{"compound": "Ta3NbNi2", "space_group": "Fmm2", "system": "(001) surface, no spin", "method": "r²SCAN", "surface energy [J/m2]": 2.9}
{"compound": "La3Tl2", "space_group": "P42/mnm", "method": "r²SCAN", "volume [Å³/atom]": 34}
{"compound": "CaY2Te4", "space_group": "Pnma", "method": "r2SCAN+rVV10", "formation energy [eV/atom]": -1.6}
{"compound": "(001)-oriented PdRuSbTe3 surface", "space_group": "P21", "method": "r2SCAN+rVV10", "work function [eV]": 4.9}
{"compound": "Li3MgGa4O7N", "space_group": "Cm", "method": "r2SCAN+rVV10", "magnetic moment [μB/atom]": 0.0}
{"compound": "Al5C3N", "space_group": "P63mc", "method": "r²SCAN", "density [g/cm³]": 3.02, "energy above competing phases [meV/atom]": 55, "cohesive energy [eV/atom]": 5.54, "measured": "density = 3.039 g/cm³ (X-ray density, X-ray diffraction)"}
{"compound": "(331)-oriented half-Heusler ZrNiSn surface", "system": "without spin polarization", "method": "r²SCAN", "remark": "may be polar", "surface energy [J/m2]": 2.1}
{"compound": "CuSc7Zr4N12", "space_group": "R-3m", "method": "r²SCAN", "bulk modulus [GPa]": 213}
{"compound": "ZnGa5TiN7", "space_group": "P1", "method": "r²SCAN", "bulk modulus [GPa]": 189}
{"compound": "TlAsF6", "space_group": "R-3", "method": "G₀W₀@r2SCAN (with r2SCAN's spin-orbit coupling added)", "calculated least direct gap by G0W0 with spin-orbit coupling [eV]": 8.92, "calculated excess of the least direct gap over the band gap by G0W0 with spin-orbit coupling [eV]": 0.11}
{"compound": "(01-18)-oriented Zr5C3S2 surface", "space_group": "R-3m", "method": "r²SCAN", "work function [eV]": 3.3}
{"compound": "Rb2Ti30Mo6N39", "space_group": "P-31m", "method": "r²SCAN", "volume [Å³/atom]": 10}
{"compound": "Sr8Ti7O20(O2)2", "space_group": "P21/c", "method": "r2SCAN+U", "magnetic moment [μB/atom]": 0.0}
{"compound": "(311)-oriented Os2TiSn surface", "space_group": "Fm-3m", "method": "r2SCAN+rVV10", "work function [eV]": 4.3}
{"compound": "RbNdS2", "space_group": "R-3m", "method": "r²SCAN", "remark": "4f levels left out", "calculated least direct gap [eV]": 3.05}
{"compound": "ZrN", "space_group": "P63/mmc", "method": "r²SCAN", "shear modulus [GPa]": 175, "Young's modulus [GPa]": 427, "measured": "ZrN (NaCl type, Fm-3m): shear modulus = 159 GPa; ZrN (fcc, Fm-3m): Young's modulus = 510 GPa"}